Simulation summary

* Ba8S7O in P-3m1: SevenNet-l3i5 (machine-learned potential) volume 31.8 Å³/atom
* Hf3ZrRh4Cu4Zn4 in I222: PBEsol density of states within about 0.4 eV of the Fermi level 0.553 states/eV per atom, energy of mixing from HfRhCuZn and ZrRhCuZn in the I-4m2 structure 0.056 meV/atom
* Pb7S4Se3 in Cm: r²SCAN lattice constant a 7.422 Å, lattice constant b 4.286 Å, lattice constant c 24.62 Å
* CaNi3CuB in P6/mmm, Ag replacing Cu, 1 in 6: PBEsol substitution energy 0.20 eV
* LiTlZnSe2 in C2/m, (0 1 0) face, 6.2 Å film: PET-MAD-S 1.6 (machine-learned potential) surface energy 0.39 J/m2
* AuSn4Sb3 in Pmn2_1, Li replacing Sn (site 1 of 3), 1 in 16: MACE-MPA-0 (machine-learned potential) substitution energy -0.82 eV
* In4Bi3SbO8 in R-3m: TM (remark: doubtful: it includes the strain energy of another functional's geometry) energy of mixing from InBiO2 and InSbO2 in the R-3m structure -2.350 meV/atom
* CsCu2Cl2I in P21/m: HSE06 calculated band gap 3.48 eV
* BaSrCu2S2F2 in P4mm, neutral F vacancy, 32-atom cell, from the pure elements: PBEsol defect formation energy 6.19 eV
* MgTi4S8 in R-3m, Se replacing S (4-fold site), 3.12% Se: GFN1-xTB (tight binding) (remark: doubtful: it relaxed to a cell whose proportions differ from the given one's by over 8%) density of states within about 0.4 eV of the Fermi level 1.945 states/eV per atom
* TaW2N3 in P3m1: OFR2 density of states within about 0.4 eV of the Fermi level 0.620 states/eV per atom
* Ca2YZn3, film with its surfaces parallel to the (110) planes, about 8 Å thick: rev-vdW-DF2 work function 3.45 eV